free-standing Hf0.5Zr0.5O2 slab (parent phase: polar orthorhombic Pca21, orientation: (010), cation layers: 6), c is the polar axis, cation planes alternate between Hf and Zr, in-plane strain -1.5% (biaxial), nothing adsorbed by one-shot HSE06 on r2SCAN+rVV10 orbitals and geometries (remark: not checked against measurements; it may have no barrier to the lower form; only metastable) -> surface energy per unit area (mean of both faces, relative to the equally strained crystal) 1.90 J m-2, total energy minus that of the strain-free bulk P21/c structure 596.5 meV per cation
8-cation-layer unsupported (100) slab of anatase TiO2 (space group I41/amd), 2 by 1 cell, each surface having taken up 4 NH3 for every 72 Å² by r2SCAN on r2SCAN+rVV10 geometries (remark: not checked against measurements) -> surface energy per unit area (mean of both faces, relative to the crystal and free NH3 at 0 K) 0.13 J m-2, E_ads per NH3 on the clean slab (negative if exothermic) -0.732 eV
vacuum-separated ZrO2 (010) slab containing 6 cation planes and constructed from the nonpolar orthorhombic structure (space group Pbcn), Miller indices referred to a 5.0 × 5.6 × 5.2 Å cell, 2 H2O adsorbed per 26 Å² surface cell on each side by HSE06 on r2SCAN+rVV10 geometries (remark: the same calculation in r2SCAN+rVV10 missed its lab check; the Pbcn crystal isn't quite a minimum; it may have no barrier to the lower form; only metastable) -> surface energy per unit area (mean of both faces, relative to the crystal and free H2O at 0 K) 0.01 J m-2
free-standing (0001) La2O3 slab (hexagonal, P-3m1) comprising 4 cation layers, 2 added peroxo O on every face per 53 Å² cell, 2×2 surface cell, indices w.r.t. the 3.9 × 3.9 × 6.1 Å cell by r2SCAN+rVV10 (remark: not checked against measurements) -> surface energy per unit area (mean of both faces, relative to the crystal and free O2 at 0 K) 0.95 J m-2, relative energy vs. bulk hexagonal P-3m1 phase and free O2 at 0 K 395.2 meV per cation, energy of the peroxide-bearing film minus that of the bare film and the O2 consumed, per added O -0.042 eV, unsigned vacuum potential jump ΔV_vac between opposite faces 0.00 eV, ΔIP vs. bare film (bulk VBM reference, mean of both surfaces) -0.16 eV
a free-standing (100) film of 6 cation layers cut from cubic (fluorite, Fm-3m) CeO2, with 1 HCl taken up on each face per 29 Å² cell by LDA on r2SCAN+rVV10 geometries (remark: not checked against measurements) -> surface energy per unit area (mean of both faces, relative to the crystal and free HCl at 0 K) 0.58 J m-2, energy relative to bulk cubic fluorite (Fm-3m) and free HCl at 0 K 176.4 meV per cation, E_ads per HCl on the clean slab (negative if exothermic) -2.457 eV
free-standing HfO2 slab (parent phase: polar orthorhombic Pca21, orientation: (010), cation layers: 6), polarization along c, NH3 adsorbed on both sides, 2 per side per 26 Å² surface cell by r2SCAN+rVV10 (remark: not checked against measurements) -> surface energy per unit area (mean of both faces, relative to the crystal and free NH3 at 0 K) 0.51 J m-2, relative energy ΔE taking the bulk m-phase (P21/c) and isolated NH3 at 0 K as zero 185.3 meV per cation
cobalt disilicide (597) surface, CaF₂ structure, non-reconstructed, cut off-axis from (111), complete Si–Co–Si sandwich atop each terrace, step-edge termination with the third lowest PBEsol energy midway between the Si-rich and Co-rich limits, fewest neighbors on Co (4), 1 fewer Si per edge repeat than bulk and terraces account for by LDA on rescaled PBEsol geometries (remark: not checked against measurements) -> surface energy per unit area (chemical potentials midway between the pure elements' limits) 2.21 J m-2
NiSi2, (375) surface, fluorite structure, unreconstructed, terrace ending in a whole Si-Ni-Si layer, vicinal to (111), lowest-energy edge termination in PBEsol at midway chemical potentials, whose least coordinated atom is Si with 5 neighbours, with 1 more Si atom per period than the crystal and its terraces would have by RPBE on rescaled PBEsol geometries (remark: not checked against measurements) -> surface energy per unit area (chemical potentials midway between the pure elements' limits) 1.10 J m-2
6-cation-layer (100) free-standing slab of ZnO in the body-centred tetragonal (P42/mnm) phase, indexed with a = 5.5 Å, b = 5.5 Å, c = 3.3 Å, (2×1) slab, each surface with 4 adsorbed H2O per 36 Å² by r2SCAN+rVV10 (remark: this method missed its lab check) -> surface energy per unit area (mean of both faces, relative to the crystal and free H2O at 0 K) -0.93 J m-2, E_ads per H2O on the clean slab (negative if exothermic) -1.033 eV
a free-standing (110) film of 2 cation layers cut from α-PbO2-type (Pbcn) GeO2, indexed on a 4.3 × 5.3 × 4.8 Å cell, bare by LDA on r2SCAN+rVV10 geometries (remark: not checked against measurements) -> surface energy per unit area (mean of both faces) 1.41 J m-2, energy relative to bulk rutile (P42/mnm) 808.0 meV per cation, ΔE_bulk of the parent crystal vs. rutile (P42/mnm) 91.3 meV per cation, unsigned vacuum potential jump ΔV_vac between opposite faces 0.00 eV
unsupported 7-cation-layer slab model of the (10-10) surface of α-Ga2O3 (corundum, R-3c), orientation given in the axes of a 5.0 × 5.0 × 13.4 Å cell, both faces clean by one-shot HSE06 on r2SCAN+rVV10 orbitals and geometries (remark: not checked against measurements; it may have no barrier to the lower form; only metastable) -> surface energy per unit area (mean of both faces) 1.54 J m-2, energy referenced to β-phase (C2/m) bulk 532.3 meV per cation
Co (P63/mmc), (30-32) surface, unreconstructed, terrace ending in a close pair of planes, vicinal to (10-11), lowest-energy edge termination in PBEsol, whose least coordinated atom is Co with 8 neighbours by LDA on rescaled PBEsol geometries (remark: not checked against measurements) -> surface energy per unit area 3.13 J m-2 [experiment: Co (Fm-3m): mean surface energy = 1.95 J/m² (solid-vapour, near melting point)]
cubic nickel (401) surface (Fm-3m, cubic), non-reconstructed, misoriented from the (100) plane by r2SCAN+rVV10 on rescaled PBEsol geometries (remark: not checked against measurements) -> surface energy per unit area 3.01 J m-2 [experiment: Ni (Fm-3m): mean surface energy = 1.94 J/m² (at melting point, in vacuum, zero creep)]
freestanding (010)-oriented film of θ-phase Al2O3 (C2/m, 7 cation layers thick), orientation given in the axes of a 11.8 × 2.9 × 5.6 Å cell, both faces clean by LDA on r2SCAN+rVV10 geometries (remark: not checked against measurements) -> surface energy per unit area (mean of both faces) 2.02 J m-2, energy referenced to corundum-structured α (R-3c) bulk 706.2 meV per cation
a free-standing (110) film of 2 cation layers cut from rutile (P42/mnm) SnO2, bare by r2SCAN on r2SCAN+rVV10 geometries (remark: not checked against measurements) -> surface energy per unit area (mean of both faces) 1.18 J m-2, energy relative to bulk rutile (P42/mnm) 793.5 meV per cation, unsigned vacuum potential jump ΔV_vac between opposite faces 0.00 eV
Rh (Fm-3m), (210) surface, unreconstructed, vicinal to (110) by r2SCAN+rVV10 on rescaled PBEsol geometries (remark: not checked against measurements; run without spin, though a magnetic state lies lower) -> surface energy per unit area 3.17 J m-2